Simulation summary

Compound, Space group, Functional, Remark, Energy of formation [eV/atom]
ordered YSc0.5In0.5N2, C2, DFT-PBEsol, -, -1.4
Ir6VSc, P4/mmm, DFT-PBEsol, -, -0.6
CuMn4Nb5, P4/mmm, DFT (r2SCAN), -, 0.1
AlRu6Si, P4/mmm, DFT (LDA), doubtful: it includes the strain energy of another functional's geometry, 0.0
NiCo3V2Si6, R3m, MACE-MPA-0 (machine-learned potential), -, -0.3
C12H8Br2AgN4, P-1, rVV10, "doubtful: the cells may be in different spin or electronic states, so their differences needn't come from the stated change", 0.0
AlAgNiHf, F-43m, DFT (r2SCAN), -, -0.1
TaV3Cu2, C2/m, DFT (r2SCAN), -, 0.1
PdMgBN, P4/nmm, DFT (LDA), doubtful: it includes the strain energy of another functional's geometry, -0.7
TiCdTeO6, P-31m, DFT-PBEsol, -, -1.6
ordered BaIrAl3.5In0.5, P2/m, MACE-MPA-0 (machine-learned potential), -, -0.4
Sn2MgSb2, R-3m, hybrid DFT (HSE06), -, -0.1
LiGdS2, R-3m, MS1, doubtful: it includes the strain energy of another functional's geometry, -1.9
In4Pd3, C2/m, DFT-PBEsol, -, -0.4
CaMnZnF6, P312, DFT (r2SCAN), -, -3.2
ZrTeS2, Pm, DFT (LDA), doubtful: it includes the strain energy of another functional's geometry, -1.1